Computed values

crystal; case; functional; remark; high-temperature end of the ALD window for a scan from 50 to 400 °C [°C]
thermal ALD of Ru on Ru(0001) from Ru(cod)(CO)3, then O2; doses: 10 Pa for 2 s then 100 Pa for 10 s, with 5 s purges, cod: 1,5-cyclooctadiene; a mean-field microkinetic model on rev-vdW-DF2 (worse than guessing on published processes); "this model missed its lab check; the model has no sink for the precursor's carbon, so any that stays limits growth; no sign that the precursor is stable; rests on which adsorbates are assumed to crowd each other; the precursor may go on decomposing, so the real window may end far lower; the film may be impure"; 400